Computed values

In3GaSe2S2 [R3m, no. 160] | LDA | lowest q = 0 optical phonon frequency ν_opt (minus sign if imaginary): 26.24 cm⁻¹